## reaction of OH⁻ with the SiGe oxide model cluster GeF3-OSiH3 in water that breaks the Ge–O bond, 3 further explicit waters, etchant at 1 mol/L, associative path
ωB97M-V/C-PCM//B3LYP-D4 results
remark: this method missed its lab check; the change with temperature is unreliable; rough, as its top isn't a saddle
base-10 logarithm of the per-bond Eyring rate in s⁻¹ at 80 °C and an etchant concentration of 1 mol L⁻¹: 4.7

## H⁻ production by DEA to gas-phase HfH3Cl with HfH2Cl as the neutral fragment
B2GP-PLYP-D3(BJ)//ωB97X-D3(BJ) results
remark: not checked against measurements
thermodynamic threshold energy at 0 K: 2.77 eV

## isolated neutral Mn–Bi atom pair, lowest electronic state found, relative to the separate atoms
scalar-relativistic r²SCAN results
remark: not checked against measurements; lacks spin-orbit coupling, which matters here
two-body interaction energy at 1.6 Å separation: 16.15 eV
two-body interaction energy at 1.8 Å separation: 6.242 eV
two-body interaction energy at 2 Å separation: 1.575 eV
two-body interaction energy at 2.2 Å separation: -0.391 eV
two-body interaction energy at 2.4 Å separation: -1.078 eV

## Si(111), with one F on each top Si atom, etch step F2(g) → F (on a further Si) + F (on its neighbour Si and a further Si), with the surface's Si-Si parted (the first reaction of F2 near the Si-Si back bond of (*Si)3SiF), 1.15 nm² cell
r²SCAN+rVV10 results
remark: not checked against measurements
E_ads before reaction (negative = bound): -0.12 eV
reaction energy relative to the separated reactants: -5.71 eV

## LaNiGa2 in Cmmm, r2SCAN structure, axes a < c < b
r²SCAN with spin–orbit coupling results
areal ballistic conductance for transport normal to the (111) plane: 0.637 ×10¹⁵ S/m²

## Ru(C2H4)Cp(CO)2 adsorbed on Ru(0001)
rev-vdW-DF2 results
net charge of the adsorbed species by Bader analysis: -1.03 e
work function change upon adsorption at one adsorbate per 1.59 nm²: -0.46 eV
highest adsorbate normal-mode frequency (harmonic approximation): 3114 cm⁻¹

## one Cl2 molecule on free-standing monolayer h-BN with a triangular nine-atom hole (six B and three N) whose 9 rim atoms each carry one H
rev-vdW-DF2 on r²SCAN+rVV10 geometries results
remark: r2SCAN+rVV10 missed its lab check on the few such cases measured; the gas may also react with the sheet
physical adsorption energy (negative = energetically favorable): -0.390 eV

## non-crystalline In-Zn oxide of metal composition In:Zn = 1:2, O atom (bonded to 1 In and 3 Zn; 3.94 Å from the defect) at an O vacancy (charge +2; the missing O was bonded to 3 In and 2 Zn; nearest metals Zn at 2.2 Å, In at 2.4 Å, In at 2.4 Å, Zn at 2.4 Å and In at 2.6 Å)
r²SCAN results
remark: such values missed their lab check; a learned potential made the glass
¹⁷O C_Q: 2.18 MHz
quadrupolar asymmetry parameter ηQ: 0.86

## the aqueous cleavage of the In-O bond of In(OH)2(H2O)-OIn(OH)2(H2O) (a cluster model of In2O3) by Cl⁻, 3 further explicit waters, etchant at 1 mol/L, a path on which the metal first binds the new group
r²SCAN-D4/SMD//B3LYP-D4 results
remark: this method missed its lab check; the change with temperature is unreliable; the metal has fewer neighbors than in many solids, so may react far more easily than its film; the metal may hold too few waters; ωB97M-V's barriers on metals are below measured ones; forms with a further bridge, which can be much lower, were left out
base-10 logarithm of the per-bond Eyring rate in s⁻¹ at 80 °C and an etchant concentration of 1 mol L⁻¹: 5.8

## amorphous InGaZnO4 generated with a cooling rate of 3 K/ps, O atom (neighbours Ga at 1.87 Å (which has 4 O), Zn at 1.99 Å (4 O), In at 2.04 Å (5 O)), defect-free, quenched sample 2
r²SCAN results
remark: not checked against measurements; a learned potential made the glass
initial-state O 1s core-level shift (CLS) from the mean O binding energy in the defect-free film: 0.12 eV

## pristine Au(111), ordered monolayer of the alkyne C10H18 (R-C≡CH → RCC* + ½ H2, R = octyl), 5.49 molecules per nm², 2 per cell
r²SCAN+rVV10 on rev-vdW-DF2 geometries results
remark: this kind of calculation missed its lab check; such changes were mostly too negative; without the herringbone reconstruction
ΔΦ: -2.24 eV

## SiC in P6_3mc, 4H polytype, in compression along [2-1-10], other stresses relaxed
RPBE results
compressive true stress σ_true at 0.8% compressive strain: 3.69 GPa
compressive true stress σ_true at 2% compressive strain: 9.53 GPa
compressive true stress σ_true at 4% compressive strain: 20.0 GPa
compressive true stress σ_true at 6% compressive strain: 31.7 GPa
compressive true stress σ_true at 8% compressive strain: 44.4 GPa
compressive true stress σ_true at 10% compressive strain: 59.0 GPa

## gas-phase reaction Si(CH3)2(N(CH3)2)2 + Si(NH2)4 → Si(CH3)2(N(CH3)2)(NHSi(NH2)3) + HN(CH3)2, second reactant: a molecular model of an amino group; surface modeled: silicon nitride
transition-state theory with Eckart tunneling on ωB97M-V//ωB97X-D3(BJ) results
remark: not checked against measurements
decadic logarithm of the fraction of reactive collisions in the infinite-pressure limit at 100 °C: -25.9
decadic logarithm of the fraction of reactive collisions in the infinite-pressure limit at 200 °C: -21.9
decadic logarithm of the fraction of reactive collisions in the infinite-pressure limit at 300 °C: -19.3
decadic logarithm of the fraction of reactive collisions in the infinite-pressure limit at 400 °C: -17.5

## amorphous phase of TiO2, reaction Ti-O + H2O → Ti-OH + H-O of one molecule with one Ti-O bond, at one 1.92 Å bond picked as typical, with the attacked Ti bonded to 6 O, and the leaving O to 3 Ti at angles of 97° and 155° to the bond, with the molecule beside it, before it reacts
r²SCAN+rVV10 results
remark: a learned potential made the glass; other bonds change too
distance of the departing oxygen atom from the attacked titanium atom: 2.03 Å
distance between the attacked Ti and the O of the molecule: 2.05 Å
O(molecule)–H(transferred) distance: 1.03 Å
O···H distance (leaving atom to transferred atom): 2.38 Å

## gas-phase reaction Li(C5Me5) → Li + C5Me5
PBE0-D3(BJ) results
remark: not checked against measurements
DH_298 (bond dissociation enthalpy): 292.1 kJ/mol
reaction entropy at 298 K and 1 bar: 156 J/(mol K)

## amorphous ZrO2/amorphous Al2O3 heterostructure, O atom (bonded to 4 Zr at 2.08 to 2.73 Å; 1.8 Å into the amorphous ZrO2 from the interface) in a stack
HSE06 results
remark: one small model of the interface
ground-state IAO charge of O: -0.82 e

## aqueous cleavage of the Si-O bond of Si(OH)3-OH by water (helped by H3PO4), 3 further explicit waters, etchant at 1 mol/L, associative path
ωB97M-V/SMD//B3LYP-D4 results
remark: this method missed its lab check
electronic energy change from the isolated reactants to the product complex: -52.1 kJ/mol

## perovskite SrTiO3 with 1 Mg and 2 Ta both substituting for Ti per 8 formula units, lowest arrangement found, stress-free, space group P4, pseudocubic axes a ≤ b ≤ c, single domain at 0 K and fixed strain
LDA results
remark: the same calculation in r2SCAN+rVV10 missed its lab check; the cell is polar, so this may be a frozen ferroelectric's response; omits the quantum motion that keeps real SrTiO3 non-polar
large-signal permittivity along b over ±1 MV/cm: 130
P_ind along b at 1 MV/cm: 11.45 μC cm⁻²
dielectric energy density at an applied field of 1 MV/cm in the b direction: 4.41 J/cm³

## a 4-atom W cluster on Rh(111), lowest flat-lying form
PBEsol results
minimum W-W interatomic distance in the cluster: 2.50 Å
distance to the nearest surface Rh atom: 2.48 Å
cluster net charge from Bader analysis: 1.59 e
Hirshfeld-partitioned net spin moment on the supported cluster: 0.0 μB
metal–support adhesion energy of the whole cluster, with the free cluster held in its adsorbed shape (positive if bound): 15.36 eV

## gas-phase DEA reaction GeF3(OH) + e⁻ → GeF2(OH)⁻ + F
PBE0-D3(BJ)//ωB97X-D3(BJ) results
remark: not checked against measurements
thermodynamic threshold energy at 0 K: 1.94 eV

## bare W(110) surface, HfCl4 adsorbed on a full inhibitor layer of diethyl disulfide (bound by Et2S2 → 2 C2H5S*; 2.7 per nm²), 1.48 nm² cell
rev-vdW-DF2//r²SCAN+rVV10 results
remark: not checked against measurements
molecular ΔE_ads (negative for binding): -0.43 eV

## HI on tetragonal MoSi2(112) with Si termination
optB88-vdW//rev-vdW-DF2 results
remark: the same calculation in rev-vdW-DF2 missed its lab check; some starts fell apart, so it may be short-lived
adsorption energy ΔE_ads (exothermic negative): -0.37 eV

## GaAs in F-43m, ordered alloy formed by replacing 1 out of every 8 Ga atoms with Be, neutral Ga7BeAs8 cell of symmetry F-43m, in tension along [111], other stresses relaxed
PBEsol results
tensile stress (true) at 15% extension: 12.8 GPa
tensile stress (true) at 16.2% extension: 12.7 GPa
tensile stress (true) at 17.5% extension: 12.2 GPa

## β-Si3N4 in P6_3/m, Be_Si, charge -2, no free-carrier scattering, 1e20 defects/cm³
HSE06 (partly with r²SCAN force constants) + T-matrix and Boltzmann transport results
remark: the same calculation in r2SCAN missed its lab check on dopants that give free carriers; the defect's scattering is probably a little low; the change in the bonds probably reaches beyond the atoms calculated; this method makes the pure crystal's conductivity far too high
lattice thermal conductivity perpendicular to the c axis at 300 K: 117 W m⁻¹ K⁻¹
κph(300 K) along c: 246 W m⁻¹ K⁻¹

## surface dissociation step Ti(NH3)Cl* + * → Ti(NH2)Cl* + H* on N/Ti-terminated TiN(100)
optB88-vdW//rev-vdW-DF2 results
remark: this method puts whole depositions too far uphill
reaction energy relative to isolated adsorbed species, without coadsorbate interactions: -0.92 eV

## the gas-phase dissociative electron attachment e⁻ + RuCpH → RuCp + H⁻
ωB97M-V//ωB97X-D3(BJ) results
remark: not checked against measurements
thermodynamic threshold energy at 0 K: 2.40 eV

## Mo-doped SnO2 (P42/mnm, 3.12% of Sn sites substituted, 8.6×10²⁰ cm⁻³), periodic array of neutral dopants, at the undoped r2SCAN lattice
r²SCAN results
remark: not checked against measurements
average linear lattice expansion if the cell were free to relax: -0.031 %
relative c-axis expansion expected on cell optimization: 0.035 %
lattice strain perpendicular to the c axis upon cell relaxation: -0.064 %
doping-induced linear strain coefficient β (ε = βN): -0.36 Å³
theoretical bandgap shift caused solely by the dopants' lattice strain: 0.008 eV

## perovskite SrTiO3 with 6 Ca for Sr in 8 formula units, one quasi-random cell, stress-free, space group P42mc, pseudocubic axes a ≤ b ≤ c
PBEsol on r²SCAN+rVV10 geometries results
remark: not checked against measurements
mean Born effective charge Z*aa of Ti: 6.77 e
bb component of the Born effective charge tensor averaged over Ti sites: 6.77 e
mean Ti Born charge Z* parallel to the c axis: 6.03 e
mean Born effective charge Z*aa of O: -3.09 e
bb component of the Born effective charge tensor averaged over O sites: -3.09 e
mean O Born charge Z* parallel to the c axis: -2.87 e

## wurtzite AlN, Fe_Al, neutral, 5 unpaired electrons, 1e20 defects/cm³, averaged over directions
r²SCAN + T-matrix and Boltzmann transport results
remark: this method missed its lab check; leaves out scattering by the defect's spin or reorientation
lattice thermal conductivity κL at 300 K in the mass-only approximation for defect scattering: 229 W m⁻¹ K⁻¹
κ_lat at 300 K with the defect modeled as a pure force-constant perturbation: 294 W m⁻¹ K⁻¹

## hydroxylated α-Al2O3(0001) with 15.3 bridging OH/nm², reaction O-H* + O-Hf(NEtMe)3* → (O)2Hf(NEtMe)2* + HNEtMe (later ligand exchange; following O-H* + Hf(NEtMe)4 → O-Hf(NEtMe)3* + HNEtMe; the grafted Hf is bonded to one O and two OH of the surface), 1.37 nm² cell
HSE06-D3(BJ)//r²SCAN+rVV10 results
remark: r2SCAN+rVV10 missed its lab check on barriers
activation energy Ea: 0.02 eV
energy barrier of the reverse surface reaction, from adsorbed products: 0.26 eV
ΔE‡_overall, largest rise from any state to a subsequent one, desorption step included: 0.95 eV

## Zn2SnO4 in P4122, interstitial Cl
DD-RSH-CAM results
remark: a lower state may be missing; a further charge may be stable; the carriers may be the host's own; a charge may not be stable; this method missed its lab check
max. stable charge state q: 3 e

## a parallel bilayer of GaS in AbbA BccB stacking, sites lettered from the bottom, anions in capitals
r²SCAN+rVV10 results
remark: not checked against measurements
E_VBM relative to the top-surface vacuum level, at k = Γ + 0.17(K − Γ): -6.193 eV
VBM weight on layer 1 from the bottom: 49 %
VBM weight on layer 2 from the bottom: 51 %
energy of the conduction band bottom at M with the top-side vacuum level set to zero: -3.814 eV
projected weight of the lowest-energy conduction band state on layer 1 from the bottom: 49 %
projected weight of the lowest-energy conduction band state on layer 2 from the bottom: 51 %